Calculated properties

ordered Cs<sub>0.5</sub>Li<sub>2.5</sub>Bi (space group P3m1) was studied in r2SCAN+SOC (remark: doubtful: it includes the strain energy of another functional's geometry), where its formation energy equals -0.6 eV/atom. In<sub>5</sub>AlP<sub>6</sub> (space group P-4m2) was studied in optB86b-vdW (remark: doubtful: it includes the strain energy of another functional's geometry), where its formation energy equals -0.3 eV/atom. Mg<sub>2</sub>TiGeO<sub>6</sub> (space group C2/m) was studied in RPA@r2SCAN, where its formation energy equals -2.7 eV/atom. Within AM05, Ga<sub>6</sub>AlSb<sub>7</sub> (space group I-4m2) (remark: doubtful: it includes the strain energy of another functional's geometry) is found to have a formation energy of -0.1 eV/atom.